Simulation summary

Compound & Symmetry & Case & Method & Remark & Total magnetic moment per cell [Bohr magnetons] & Maximum spin magnetic moment on a single atom [Bohr magnetons] \\
\hline
boron subphosphide & R$\bar{3}$m, no. 166 & Se replacing P (Se$_\text{P}$), substitution level 1/4 & r2SCAN & - & 0.998 & 0.335 \\
Al2 Nb1 O8 Ta1 & Pnc2, no. 30 & W replacing Ta (W$_\text{Ta}$), substitution level 1/4 & LDA & - & 1.003 & 0.617 \\
InGa4As5 & R3m & Hg substituting for Ga (site 1 of 4), 1 in 16 & PBEsol & doubtful & 0.293 & 0.023 \\
Al3 La3 N2 O6 & Cm, no. 8 & neutral Al vacancy defect (Vac$_\text{Al}$) (4-fold site), calculated in a cell of 28 atoms & r2SCAN & - & 3 & 0.817 \\
Mg2CoO4 & Fd-3m & Na substituting for Mg, 1 in 8 & WC & doubtful & 0.001 & 2.969 \\
ordered Hf$_{0.25}$Ti$_{0.75}$O$_2$ & Cmmm, no. 65 & neutral O vacancy defect (Vac$_\text{O}$) (site 3 of 3), calculated in a cell of 24 atoms & PBEsol & doubtful: the moment doesn't fit the electron count, so bands are partly filled on this k-mesh & 0.616 & 0.183 \\
lithium niobate-type zinc metagermanate & - & neutral Zn-on-Ge antisite defect (Zn$_\text{Ge}$), calculated in a cell of 40 atoms & PBE & - & 1.939 & 0.130 \\
m-hafnium(IV) oxide & - & N replacing O (N$_\text{O}$) (4-fold site), with 6.25% nitrogen & SCAN & - & 1 & 0.491 \\
ordered Zr$_{0.5}$Ti$_{0.5}$O$_2$ & Pmn2$_1$, no. 31 & vanadium replacing Ti, substitution level 1/4 & PBE & - & 1 & 0.691 \\
K2NaCl3 & P-3m1 & neutral Na vacancy, under -1.2% of biaxial strain in the (0001) plane ({111} on the underlying cubic axes), 24-atom cell & PBE & - & 0.999 & 0.110 \\
C6 Si5 Sn1 & P3m1, no. 156 & B replacing C (B$_\text{C}$) (site 2 of 6), substitution level 1/24 & r2SCAN & doubtful & 0.250 & 0.043 \\
ordered Al$_{0.5}$Ga$_{0.5}$N & P$\bar{4}$m2, no. 115 & neutral Ga vacancy defect (Vac$_\text{Ga}$), calculated in a cell of 32 atoms & r²SCAN+D3(BJ)-ATM & doubtful: the cell, or its vacuum, may be too small for this result & 1 & 0.361 \\
Mn2 O6 Sn1 Zr1 & R3, no. 146 & Bi replacing Sn (Bi$_\text{Sn}$), substitution level 1/4 & PBEsol & - & 1.002 & 4.326 \\
Y2PF3 & Cmmm & neutral F vacancy (site 1 of 2), 24-atom cell & HSE03 & doubtful: a missing or small moment may come from starting with too little spin, or none & 0.000 & 0.000 \\
hafnium(IV) silicate & F$\bar{4}$3m, no. 216 & Ga replacing Si (Ga$_\text{Si}$), substitution level 1/4 & RPBE & - & 1 & 0.100 \\
TiSiC2 & P3m1 & In substituting for Si (site 3 of 3), 16.7% In & r2SCAN & doubtful & 0.306 & 0.157 \\
ordered InSe$_{0.5}$S$_{0.5}$ & P$\bar{6}$m2, no. 187 & Cl replacing Se (Cl$_\text{Se}$), substitution level 1/8 & PBE+D3(BJ) & doubtful: the moment doesn't fit the electron count, so bands are partly filled on this k-mesh & 0.556 & 0.054 \\
ordered Sc$_{0.6}$In$_{0.4}$N & C2/m, no. 12 & Pb replacing In (Pb$_\text{In}$), substitution level 1/6 & PBEsol & doubtful & 0.021 & 0.004 \\
ordered Hf$_{0.5}$Ti$_{0.5}$O$_2$ & Pmc2$_1$, no. 26 & neutral interstitial Hf (Hf$_\text{i}$), calculated in a cell of 24 atoms & LDA & - & 0.001 & 0.117 \\
F2 H1 Li1 & R$\bar{3}$m, no. 166 & Cd replacing Li (Cd$_\text{Li}$), substitution level 1/16 & revPBE & - & 1 & 0.280 \\
zinc gallium oxide spinel & - & neutral Zn vacancy defect (Vac$_\text{Zn}$), calculated in a cell of 28 atoms & LDA & - & 2 & 0.408 \\
Ge5SiN8 & Pm & Bi substituting for Ge (site 2 of 5), 1 in 10 & PBE+D3 & doubtful: the moment doesn't fit the electron count, so bands are partly filled on this k-mesh & 0.500 & 0.113 \\
Al1 Ga3 P3 Sb1 & P3m1, no. 156 & Zn replacing Ga (Zn$_\text{Ga}$) (site 1 of 3), substitution level 1/12 & PBEsol & doubtful: the moment doesn't fit the electron count, so bands are partly filled on this k-mesh & 0.552 & 0.057 \\
Cs2 Cu1 Nb1 Se4 & Fddd, no. 70 & Zn replacing Cu (Zn$_\text{Cu}$), with 16.7% zinc & PBEsol & - & 1 & 0.272 \\